According to LAK, the (110) surface of YPtSb in F-43m (9.2 Å film) (remark: doubtful: it includes the strain energy of another functional's geometry) has a surface formation energy of 1.1 J m⁻².